First-principles data

formula, symmetry, system, method, remark, mean carrier speed at the Fermi energy [10⁵ m/s]
tetragonal InPt2W, P4/mmm, -, HSE12s+SOC, doubtful, 5.349
Ti3Ge, Pm-3m, -, r²SCAN+SOC, doubtful, 2.316
orthorhombic RuIrW2, Cmmm, -, rSCAN, doubtful, 5.712
hexagonal SnIn, P63/mmc, -, PBEsol, doubtful, 10.46
tetragonal ZnScMg2, P4mm, -, PBEsol, doubtful, 3.917
tetragonal InLa2Si, P4/mmm, on the lattice of La2InGa, WC, doubtful, 2.584
cubic MnCrNb2, Fm-3m, -, vdW-DF-C09, doubtful, 4.035
tetragonal CdMg, P4/mmm, on the lattice of PdCd, r2SCAN, doubtful, 12.67